{"compound": "Ba2PbTiO6", "space_group": "Amm2", "method": "r2SCAN", "volume [Å³ per atom]": 15}
{"compound": "tetragonal zircon bismuth vanadate", "space_group": "I4₁/amd", "method": "r2SCANh", "calculated band gap [eV]": 3.6}
{"compound": "LiRu₂Si", "space_group": "Fm3̄m", "method": "r2SCAN", "formation energy [eV per atom]": -0.3}
{"compound": "Hf₅Si₃B (112̄2) surface", "space_group": "P6₃/mcm", "method": "PBEsol", "surface energy [J/m²]": 2.3}
{"compound": "Ti3Co3BeB2", "space_group": "P-62m", "system": "(10-10) surface, no spin", "method": "PBEsol", "surface energy [J/m²]": 3.4}
{"compound": "iron palladium", "space_group": "P4/mmm", "method": "r2SCAN", "volume [Å³ per atom]": 14}
{"compound": "Zn2GaAl", "space_group": "R3m", "method": "r2SCAN+rVV10", "density [g/cm³]": 6.16, "energy above competing phases [meV/atom]": 75, "cohesive energy [eV/atom]": 2.46, "states at Fermi level [per eV per atom]": 0.31}
{"compound": "ThPtSb₃ (110) surface", "space_group": "Pbcm", "method": "r2SCAN", "work function [eV]": 4.1}
{"compound": "Sc2B2Se", "space_group": "P-6m2", "method": "r2SCAN", "volume [Å³ per atom]": 14}
{"compound": "paraelectric lithium tantalate (011̄8) surface", "method": "r2SCAN", "ionization energy [eV]": 6.7}
{"compound": "Al₅Ge₃", "space_group": "Cmcm", "method": "r2SCAN", "magnetic moment [μB per atom]": 0.0}
{"compound": "Al₄As₂S₃", "space_group": "Cmc2₁", "method": "r2SCAN+rVV10", "volume [Å³ per atom]": 22}